Calculated properties

hydrogen-covered Si(001)-(2×1) surface, apart from the reaction site, with one arsenic atom directly underneath that site, reaction SiH2Cl2(g) → SiH2Cl* + Cl* (dissociative adsorption) at the two atoms of one dimer (bare Si and bare Si), in-plane supercell area 2.36 nm²
functional: rev-vdW-DF2//r2SCAN+rVV10
remark: r2SCAN+rVV10 missed its lab check on barriers; a barrierless path may exist
activation barrier (from the adsorbed state): 0.31 eV
transition-state energy (relative to the separated reactants): -0.07 eV
reverse barrier: 1.40 eV
overall barrier (largest rise from any state to a later one): 0.31 eV